First-principles data

| formula | symmetry | system | method | result |
|---|---|---|---|---|
| FeNi8 | I4/mmm | (110) surface | r2SCAN | surface energy 2.59 J m-2 |
| stannite-type CdCu$_{2}$SiTe$_{4}$ | - | - | AMSET without the carriers' screening of phonons (r2SCAN's bands fitted to HSE06's, with spin-orbit coupling) | Fröhlich scattering fraction for electrons in the impurity-free crystal at 300 K 87 %; best-to-worst-axis S²σ ratio at 300 K from AMSET, at the electron concentration that maximizes the best-axis S²σ 1.3; n-type PF_max at 300 K (AMSET, best axis) 18.2 μW/(cm K²); electrical conductivity σ calculated with AMSET for 10¹⁹ cm⁻³ electron doping at 300 K 360 S/cm; electron mobility at n = 10¹⁹ cm⁻³ and 300 K (AMSET) 225 cm²/(V s) |
| ordered Ga$_{0.2}$Al$_{0.8}$Sb | R3m | - | r2SCAN+rVV10 | theoretical density 4.50 g/cc; ΔE vs. competing phases 1 meV/atom; cohesive energy (E$_{coh}$) 3.43 eV per atom |
| CS$_{14}$ | R-3m | - | HSE06+D3 | heat of formation 0.08 eV per atom |